[BEEF-vdW on rescaled rev-vdW-DF2 geometries] Al/Rh-terminated RhAl(110) with one outermost Al atom replaced by Ga (remark: the same calculation in rev-vdW-DF2 missed its lab check on pure metals): ΔE for host + GaH₃(g) → host with Ga in place of one Al + 3/2 H₂(g) + Al(s) = -1.12 eV, segregation energy E_seg with respect to the same type of site at a depth of 4.3 Å (negative if this site is favoured) = -0.61 eV